zinc-blende SiGe [F-43m], interstitial F next to interstitial O, an ordered alloy, charge +1, Cs symmetry, local vibrational mode: the 3rd highest of 5, mainly a stretch of Ge-O | r2SCAN meta-GGA | harm. freq.: 575 cm-1 | vibrational wavenumber in the harmonic approximation using a cell with 64 sites and a single k point: 576 cm-1 | harmonic wavenumber after ¹⁶O → ¹⁸O isotopic substitution of the defect's oxygen: 556 cm-1 | harmonic frequency with one ²⁸Si atom 1.61 Å from the defect's O replaced by ³⁰Si: 569 cm-1
Ga vacancy near the interface between Al<sub>2</sub>SiO<sub>5</sub> and GaN(0001), 1.5 Å into GaN from interface 2, N-face GaN (000-1) / Al<sub>2</sub>SiO<sub>5</sub>, 4-fold N coordination | r2SCAN meta-GGA (remark: one site in one model; the same calculation in HSE06 missed its lab check) | U_eff (q = -1): 0.59 eV
C [Fd-3m], Si on C's site next to interstitial H, net spin 1 μB at charge 0 and 0 μB at charge -1, in a metastable form at charge 0 | HSE06 hybrid DFT (remark: the pair isn't bound at some charges) | mass-weighted structural difference ΔQ = (Σ m<sub>i</sub> ΔR_i²)^½ between charge states 0 and -1: 0.70 amu^½ Å | largest single-atom relaxation between charge states 0 and -1: 0.11 angstrom
Sn monomer at an A step (square microfacet) on Cu(111) | transition-state theory on PBEsol with r²SCAN+rVV10's prefactor (remark: the same calculation in r2SCAN+rVV10 missed its lab check on barriers) | single-path hop rate of a step-attached adatom along the step foot at 25 °C: 2.3e+08 s⁻¹ | single-path hop rate of a step-attached adatom along the step foot at 100 °C: 1.4e+09 s⁻¹ | single-path hop rate of a step-attached adatom along the step foot at 250 °C: 1.1e+10 s⁻¹ | single-path hop rate of a step-attached adatom along the step foot at 400 °C: 3.6e+10 s⁻¹